DFT results

According to r2SCAN+U, V2F5 in P21/c has a largest atomic moment of 2.09 μB, a magnetisation of 0.69 T and a lead of parallel spins over the best other order of 1.4 meV per magnetic atom.
At the r2SCAN+rVV10 level, CaCuGe2O6 in C2/c shows a theoretical least direct gap of 1.07 eV.
According to r2SCAN+U, CsMoCl4 in Cmcm, No. 63 has a density of 3.10 g/cm³ and an energy above competing phases of 113 meV/atom.
At the r2SCAN level, LiCu3HfS4 in P-43m, No. 215 shows a formation energy of -0.9 eV/atom.
According to PBE, ZrGa4 in I4/mmm, No. 139 (NSP calculation) has a formation energy of -0.4 eV/atom.
According to r2SCAN+U+rVV10, by a search for non-collinear orders, CdI2-type VCl2 in P-3m1, No. 164 has a net moment with spins free to turn of 0.00 μB per formula unit.
At the r2SCAN+rVV10 level, Rb4CuO2Br2 in Ibam, No. 72 shows a density of 3.83 g/cm³, an energy above competing phases of 65 meV/atom and a cohesive energy of 3.28 eV/atom.
At the PBE level, Ti15Ga2Sn3 in R3m shows a shear modulus of 19 GPa and a Young's modulus of 54 GPa.